{"compound": "MgYAu2", "space_group": "Fm-3m", "system": "In substituting for Mg, 1 in 8", "method": "BLYP", "electronic DOS in a window of about ±0.4 eV centered on the Fermi energy [states/eV per atom]": 0.528}
{"compound": "Te₃Se₈IO₃", "space_group": "P1, no. 1", "system": "two widely spaced dopants", "method": "N12", "remark": "doubtful: it includes the strain energy of another functional's geometry", "pair interaction energy E_int (negative values indicate attraction) [eV]": -0.157}
{"compound": "Zr₃AgZn₂", "space_group": "P4/mmm, no. 123", "system": "point defect Nb_Zr (13-fold site), 1-in-12 replacement", "method": "PBEsol+DMFT", "max. long-lived d moment (PM state) [μB]": 0.202, "largest instantaneous d-electron local moment [μB]": 1.827}
{"compound": "Y₈As₄P₃S", "space_group": "R-3m, no. 166", "system": "point defect C_P, 1-in-6 replacement", "method": "r2SCAN", "electronic DOS in a window of about ±0.4 eV centered on the Fermi energy [states/eV per atom]": 0.116}
{"compound": "UO₂", "space_group": "Fm-3m, no. 225", "system": "point defect Cl_O, 1-in-16 replacement", "method": "HSE06", "remark": "doubtful: it includes the strain energy of another functional's geometry", "substitution energy E_sub [eV]": -0.3}
{"compound": "(1 1 0) La₂AuP₂O surface", "space_group": "C2/m, no. 12", "system": "slab thickness = 8.0 Å", "method": "r2SCAN", "electron affinity (EA) [eV]": 2.5}
{"compound": "Pt₄Zn₃Ga", "space_group": "Fmmm, no. 69", "method": "r2SCAN+D3(BJ)", "electronic DOS in a window of about ±0.4 eV centered on the Fermi energy [states/eV per atom]": 0.202}
{"compound": "SnHgS₂", "space_group": "P3m1, no. 156", "system": "point defect As_S (site 1 of 2), 1-in-18 replacement", "method": "optB86b-vdW", "remark": "doubtful: it includes the strain energy of another functional's geometry", "substitution energy E_sub [eV]": 1.7}